Simulation summary

Formula, Symmetry, System, Method, Remark, Result
*BHBr → *BH + *Br over W(110), -, -, optB88-vdW//rev-vdW-DF2, the same calculation in rev-vdW-DF2 missed its lab check, activation energy from the adsorbed reactant 0.23 eV
amorphous SiO2 with 4.1 OH/nm², -, "reaction O-H* + HfCl4 → O-HfCl3* + HCl at a full inhibitor layer of butanoic acid (bound by nPrCOOH + OH* → C4H7O2* + H2O; 3.4 per nm²), less one molecule per cell,, 1.45 nm² surface unit cell, gas-phase pressure of 10 Pa", transition-state theory on r2SCAN+rVV10, not checked against measurements; an unconfirmed saddle; one patch of a glass that a learned potential made; the slab has a lower form; with estimated vibrations, Arrhenius Ea of the reaction from the adsorbed state at 250 °C 0.67 eV; log10 of the prefactor of the reaction from the adsorbed state in s⁻¹ at 250 °C 13.1; base-10 logarithm of the unimolecular rate constant from the adsorbed state in s⁻¹ at 250 °C 6.6; log10 of the reaction probability at 250 °C 0.0
α-Al2O3, R-3c, "Pd on Al's site, net spin 2 μB at charge -1 and 1 μB at charge -2", hybrid DFT (HSE06), such values missed their lab check, "luminescence band width at 0 K for capture of an electron by the defect with charge -1 0.67 eV; spectral width of the emission at T = 0 K (h⁺ capture, initial q = -2) 0.66 eV"
"bare cubic TaN(100), distorted", -, "reaction H2 → H* + H* (on the surface's metal atoms), cell footprint 1.54 nm²", RPBE//r2SCAN+rVV10, r2SCAN+rVV10 missed its lab check on barriers; a structure isn't fully relaxed; its electronic state is in doubt; the ideal slab's distortion is peculiar to this cell, barrier height measured from the adsorbed state 0.42 eV; transition-state energy referenced to the reactants at infinite separation 0.57 eV
AlN(0001) with θ(NH2) = 0.75 and θ(NH3) = 0.25 per top-layer Al atom, -, "reaction N-H* + MoO2Cl2 → N-MoO2Cl* + HCl, 1.00 nm² surface unit cell, gas-phase pressure of 10 Pa", transition-state theory on ωB97M-V//r2SCAN+rVV10, r2SCAN+rVV10 missed its lab check on sticking probabilities; a higher saddle may lie on the way; a lower path may exist; includes a surface proton's move; other bonds change too; the polar slab has an unscreened field; the saddle may be that of another motion, Arrhenius Ea of the reaction from the adsorbed state at 250 °C 0.65 eV; base-10 logarithm of the unimolecular rate constant from the adsorbed state in s⁻¹ at 250 °C 7.1
the reaction Ir(acac)3(g) + 9/8 AlH3(N(CH3)3)(g) → Ir(s) + 9/8 AlH2(acac)(g) + 15/4 CH3CHO(g) + 33/16 C2H4(g) + 9/8 HCN(g), -, acac: acetylacetonate, ωB97M-V with measured sublimation enthalpies, this method missed its lab check, 298 K reaction enthalpy 1.84 eV
reaction SOBr2(g) → SOBr(g) + Br(g), -, -, r2SCAN-D4//ωB97X-D3(BJ), not checked against measurements, BDE(0 K) 1.73 eV
clean ruthenium (0001) surface, -, "(tert-butylimido)tris(dimethylamido)tantalum adsorbed on a full inhibitor layer of aniline (bound by aniline → C6H6N* + ½ H2; 1.9 per nm²), 1.57 nm² surface unit cell, gas-phase pressure of 10 Pa", transition-state theory on r2SCAN+rVV10, not checked against measurements; with estimated vibrations, "log10 of the equilibrium fractional coverage by the intact molecule at 250 °C, ignoring reactions -5.7"